Simulation summary

crystal; system; functional; remark; result
wurtzite AlN; missing N atom (V(N)), net spin 1 μB at charge 0 and 0 μB at charge -1; r2SCAN meta-GGA; "the spin is unsure; a lower electronic state was found; such values missed their lab check"; luminescence band width at 0 K for capture of a hole by the defect with charge -1 0.55 eV
4H-SiC; interstitial Au atom (Au(i)), net spin 0 μB at charge +1 and 1 μB at charge 0, in a metastable form at charge +1; DD-r2SCAN; "one charge is never the lowest (negative U); such values missed their lab check"; "emission linewidth at 0 K for electron capture by the +1 charge state 0.35 eV; luminescence band width at 0 K for capture of a hole by the defect with charge 0 0.33 eV"